an YAl3N4(11-20) slab [P3m1, #156] (t_film = 8.2 Å) was studied in DFT (PBEsol) (remark: doubtful: it includes the strain energy of another functional's geometry), where its E_surf equals 1.25 J/m2. a Nb3N5(001) slab [Cmcm, #63] (t_film = 15.5 Å) was studied in DFT-LDA (remark: doubtful: it includes the strain energy of another functional's geometry), where its E_surf equals 1.92 J/m2. Within DFT-LDA, a GaSn(100) slab [I-4m2, #119] (t_film = 13.9 Å) (remark: doubtful: it includes the strain energy of another functional's geometry) is found to have an E_surf of 0.47 J/m2. The (110) surface of TaC [F-43m] (15.3 Å film) was studied in PET-MAD-S 1.6 (machine-learned potential), where its E_surf equals 2.49 J/m2. As measured, TaC (phase not stated) has a mean surface energy of 1.29 J/m² (1373 K). a Ga(0001) slab [R-3m, #166] (t_film = 6.1 Å) was studied in DFT (PBEsol), where its E_surf equals 0.53 J/m2. Experimentally, Ga (Cmce) has a mean surface energy of 0.77 J/m² (293 K). a Co3PdGe4(100) slab [C2/m, #12] (t_film = 17.3 Å) was studied in MACE-MPA-0 (machine-learned potential), where its E_surf equals 1.80 J/m2. Within DFT (PBEsol), the (111) face of cuprite (Cu2O) (t_film = 7.3 Å) is found to have an E_surf of 0.93 J/m2. a LaPt2GeSi(100) slab [P4/nmm, #129] (t_film = 8.7 Å) was studied in DFT (PBEsol) (remark: doubtful: it includes the strain energy of another functional's geometry), where its E_surf equals 1.33 J/m2. Within PET-OMat-S (machine-learned potential), a Co2Cu(110) slab [I4/mmm, #139] (t_film = 3.6 Å) is found to have an E_surf of 2.17 J/m2. Within DFT (PBEsol), an InAlCTe(11-20) slab [R3m, #160] (t_film = 5.8 Å) is found to have an E_surf of 0.87 J/m2. Within r²SCAN+SOC, an ordered Ti0.5Zr0.5N(110) slab [P4/mmm, #123] (t_film = 4.4 Å) (remark: doubtful: it includes the strain energy of another functional's geometry) is found to have an E_surf of 1.48 J/m2. a MgPb(100) slab [Pmma, #51] (t_film = 8.0 Å) was studied in DFT-LDA (remark: doubtful: it includes the strain energy of another functional's geometry), where its E_surf equals 0.58 J/m2. The (0001) face of quartz (SiO2) [P3_121, #152] (t_film = 9.2 Å) was studied in rigid-ion Morse (force field), where its E_surf equals 2.58 J/m2. In experiments on SiO2 (quartz, P3121), the mean surface energy is 0.78 J/m² (powder). Within DFT (PBE), an ordered MoGe0.5Si1.5(010) slab [Amm2, #38] (t_film = 9.1 Å) (remark: doubtful: it includes the strain energy of another functional's geometry) is found to have an E_surf of 1.98 J/m2. a Cs2SeBr6(111) slab [Fm-3m, #225] (t_film = 12.3 Å) was studied in DFT (PBEsol), where its E_surf equals 0.07 J/m2. a CoCu(001) slab [P2/m, #10] (t_film = 6.1 Å) was studied in WC (remark: doubtful: it includes the strain energy of another functional's geometry), where its E_surf equals 2.32 J/m2. Within PET-OMAD-S (machine-learned potential), a Ru(111) slab [Fm-3m, #225] (t_film = 11.0 Å) is found to have an E_surf of 2.49 J/m2. Within PET-OMat-S (machine-learned potential), a Hf2S(10-10) slab [P6_3/mmc, #194] (t_film = 11.7 Å) is found to have an E_surf of 1.86 J/m2. a TaP2(100) slab [C2/m, #12] (t_film = 7.7 Å) was studied in DFT (PBE) (remark: doubtful: it includes the strain energy of another functional's geometry), where its E_surf equals 2.36 J/m2. Within PBEsol+D3(BJ), the (110) surface of β-brass (CuZn) [Pm-3m] (6.3 Å film) (remark: doubtful: it includes the strain energy of another functional's geometry) is found to have an E_surf of 2.26 J/m2. Within PET-OMat-S (machine-learned potential), a Ru2N(11-20) slab [R-3m, #166] (t_film = 5.4 Å) is found to have an E_surf of 0.88 J/m2. The (110) surface of ZrCoBi [F-43m] (4.3 Å film) was studied in DFT (PBEsol), where its E_surf equals 1.53 J/m2. a NaAgO(110) slab [F-43m, #216] (t_film = 5.9 Å) was studied in DFT (PBEsol), where its E_surf equals 0.32 J/m2. Within BLYP, an AuAg3(11-20) slab [R-3m, #166] (t_film = 4.3 Å) (remark: doubtful: it includes the strain energy of another functional's geometry) is found to have an E_surf of 0.63 J/m2. an ordered Hf0.5Zr0.5N(11-20) slab [P-6m2, #187] (t_film = 7.9 Å) was studied in SevenNet-l3i5 (machine-learned potential), where its E_surf equals 1.98 J/m2. Within DFT (PBE), a WP2(100) slab [C2/m, #12] (t_film = 7.4 Å) is found to have an E_surf of 1.54 J/m2. Within DFT (PBEsol), the (100) surface of Hf2CSi [Pmn21] (9.6 Å film) is found to have an E_surf of 2.23 J/m2. a RuRhO4(001) slab [P2_1/c, #14] (t_film = 5.1 Å) was studied in DFT (PBE), where its E_surf equals 1.21 J/m2. The (110) face of tetrataenite (NiFe) (t_film = 8.7 Å) was studied in PET-OMat-S (machine-learned potential), where its E_surf equals 2.49 J/m2. a Co2Si-type Ni2Ge(010) slab (t_film = 7.6 Å) was studied in DFT (PBEsol), where its E_surf equals 1.83 J/m2. Within DFT (r2SCAN), the (311) surface of cubic SrF2 [Fm-3m] (10.4 Å film) (remark: doubtful: it includes the strain energy of another functional's geometry) is found to have an E_surf of 1.04 J/m2. In experiments on SrF2 (fluorite, Fm-3m), the surface energy is 0.356 J/m² (controlled cleavage). Within MACE-MPA-0 (machine-learned potential), the (100) surface of orthorhombic ZnGeN2 [Pna21] (8.2 Å film) is found to have an E_surf of 1.50 J/m2.